First-principles data

| Crystal | System | Method | Remark | Magnitude of the vacuum-level step across the film [eV] |
|---|---|---|---|---|
| nonpolar o-phase (Pbcn) Hf0.5Zr0.5O2 (101) film with 8 layers of metal ions and vacuum on both sides | indexed with a = 4.9 Å, b = 5.7 Å, c = 5.2 Å, alternating Hf/Zr layers, no adsorbates | PBEsol on r²SCAN+rVV10 geometries | not checked against measurements; it may have no barrier to the lower form; only metastable | 0.06 |